DFT results

- InNbC2 in P63mc, -4.5% biaxial strain in the (0001) plane: PBEsol mh* (harmonic average over directions) 1.049 m0, strain energy per atom 56.28 meV per atom, ⟨σ∥⟩ (tension positive) -13.47 GPa
- Ni4PdAuMn2 in Pmmm: MACE-MPA-0 (machine-learned potential) (remark: without LO-TO splitting) highest-frequency Γ mode without LO–TO splitting 238 1/cm
- Fe3Co2Ni7 in Pmm2, +1.2% biaxial strain in the (001) plane: PBEsol total magnetic moment per atom 1.32 μB/atom
- ordered In0.25Ga0.5Al0.25Sb in Pmm2, ε_biax = -2.25% in the (100) plane: PBEsol strain energy per atom 10.16 meV per atom, ⟨σ∥⟩ (tension positive) -2.379 GPa